## orthorhombic La2CuO4, substitutional scandium on the lanthanum site, site fraction 1/8
BEEF-vdW results
remark: doubtful: it includes the strain energy of another functional's geometry
substitution energy E_sub: 0.7 eV

## MAX-phase Ti2GaC, substitutional lithium on the gallium site, site fraction 1/8
r2SCAN+SOC results
substitution energy E_sub: 2.0 eV

## TaAs in I41md, Zr substituting for Ta, 1 in 18
r2SCAN+D3(BJ)+SOC results
remark: doubtful
substitution energy E_sub: -1.0 eV

## Chevrel phase CaMo6S8, substitutional selenium on the sulfur site (next to 1 Ca and 3 Mo), site fraction 1/16
SCAN+rVV10 results
remark: doubtful: it includes the strain energy of another functional's geometry
substitution energy E_sub: 0.7 eV

## CuPS3 in P4_2/mnm, substitutional antimony on the phosphorus site, site fraction 1/8
GGA-PBEsol results
substitution energy E_sub: 1.0 eV

## Ta4C2SbAs in P-6m2, substitutional silicon on the arsenic site, site fraction 1/4
rMS-RPBEl results
remark: doubtful: it includes the strain energy of another functional's geometry
substitution energy E_sub: 0.5 eV

## HfTaS3Se, substitutional iron on the tantalum site in a sheet, site fraction 1/6
r²SCAN results
substitution energy E_sub: 2.1 eV

## Cu3Au-type PtCu3, substitutional molybdenum on the platinum site, site fraction 1/8
r2SCAN+SOC results
substitution energy E_sub: 2.5 eV